Calculated properties

crystal, space group, system, functional, remark, result
orthorhombic MoCS, "Cmc2_1, No. 36", -, BLYP, -, density of states within about 0.4 eV of the Fermi energy 0.226 states/eV per atom
tistarite (Ti2O3), -, -, r2SCAN, -, density of states within about 0.4 eV of the Fermi energy 0.536 states/eV per atom
tetragonal WPt6Cu, "P4/mmm, No. 123", "Pd(Pt) defect (next to 4 Cu and 8 Pt), 1 in 24", r2SCAN, -, density of states within about 0.4 eV of the Fermi energy 0.668 states/eV per atom
rhombohedral Sc2SbSe, "R-3m, No. 166", "Bi(Sc) defect, 1 in 14", HISS, -, density of states within about 0.4 eV of the Fermi energy 0.374 states/eV per atom
Mn2Au3Al, P4mm, "Cd substituting for Au (next to 4 Al, 1 Au and 5 Mn), 1 in 12", r2SCAN, -, density of states within about 0.4 eV of the Fermi energy 0.332 states/eV per atom; spin polarization near the Fermi level -14.44 %; cell spin magnetic moment 34.66 μ_B; maximum local spin moment 4.286 μ_B
rhombohedral CoNi3Si4, "R3, No. 146", -, r2SCAN, -, density of states within about 0.4 eV of the Fermi energy 0.278 states/eV per atom
trigonal Ta4Nb4CN3, "P3m1, No. 156", "neutral O(i) defect, 48-atom cell", HSE12s, -, density of states within about 0.4 eV of the Fermi energy 0.347 states/eV per atom
tetragonal NbMoN, "P4/nmm, No. 129", "neutral Vac(Nb) defect, 24-atom cell", r2SCAN, -, density of states within about 0.4 eV of the Fermi energy 0.364 states/eV per atom
trigonal Co2AlSi2, "P-3m1, No. 164", "Mo(Co) defect, 16.7% Mo", PBEsol, -, density of states within about 0.4 eV of the Fermi energy 0.523 states/eV per atom
Sn4Ge11Si, P3m1, "neutral Ge vacancy (site 1 of 11), 48-atom cell", HISS, -, density of states within about 0.4 eV of the Fermi energy 0.121 states/eV per atom
Ti3Al3Si2C4, P-3m1, "neutral Ti-on-Al antisite (6-fold site), 48-atom cell", r2SCAN, -, density of states within about 0.4 eV of the Fermi energy 0.206 states/eV per atom
cubic HfZrMoRh, "F-43m, No. 216", "neutral Rh(Zr) defect, 32-atom cell", SCAN+rVV10, -, density of states within about 0.4 eV of the Fermi energy 0.659 states/eV per atom
orthorhombic Sc4CS3, "Cmmm, No. 65", -, HSE06, -, density of states within about 0.4 eV of the Fermi energy 0.247 states/eV per atom; modulus of rigidity (Hill average) 84.21 GPa; Young's modulus (Voigt–Reuss–Hill average) 203.6 GPa; largest normal-mode wavenumber at the simulation cell's Brillouin-zone center 484.4 1/cm; VRH Poisson's ratio 0.209; polycrystalline longitudinal sound velocity 7.917 km s⁻¹
Y2Cu2Te, P-6m2, -, GAM, -, density of states within about 0.4 eV of the Fermi energy 0.648 states/eV per atom
monoclinic Ba4PtPdBr2, "P2/m, No. 10", "neutral Br(i) defect, 32-atom cell", vdW-DF3-opt2, -, density of states within about 0.4 eV of the Fermi energy 0.506 states/eV per atom
L12 PtCu3, -, "Bi(Cu) defect, 1 in 24", r2SCAN, -, density of states within about 0.4 eV of the Fermi energy 0.305 states/eV per atom
monoclinic Mg7In2Ga2, "C2/m, No. 12", "Pb(In) defect, 1 in 6", r2SCAN+SOC, -, density of states within about 0.4 eV of the Fermi energy 0.340 states/eV per atom
monoclinic InB5N4As2, "Cm, No. 8", "neutral Vac(B) defect (site 3 of 5), 36-atom cell", PBEsol, -, density of states within about 0.4 eV of the Fermi energy 0.059 states/eV per atom
hexagonal Ni3In2Bi, "P-6m2, No. 187", "neutral Bi(Ni) defect, 36-atom cell", N12, -, density of states within about 0.4 eV of the Fermi energy 0.516 states/eV per atom
hexagonal TiNbCo6, "P-6m2, No. 187", "neutral Ti(Co) defect (site 1 of 2), 24-atom cell", PBEsol, "doubtful: the average over energy may be far from the value at the Fermi level itself, and can even change the other way", density of states within about 0.4 eV of the Fermi energy 1.140 states/eV per atom
SrPt3Ga2, P6/mmm, "neutral Sr-on-Ga antisite, 36-atom cell", TM, -, density of states within about 0.4 eV of the Fermi energy 0.308 states/eV per atom
L12 Ag3In, -, "Cu(In) defect, 1 in 8", HISS, -, density of states within about 0.4 eV of the Fermi energy 0.241 states/eV per atom
cubic MgRhPdGa, "F-43m, No. 216", "neutral Vac(Mg) defect, 32-atom cell", PBEsol, -, density of states within about 0.4 eV of the Fermi energy 0.313 states/eV per atom
tetragonal Ca4RhPd3, "P4/mmm, No. 123", "neutral Vac(Pd) defect (site 2 of 3), 32-atom cell", rev-vdW-DF2, -, density of states within about 0.4 eV of the Fermi energy 0.405 states/eV per atom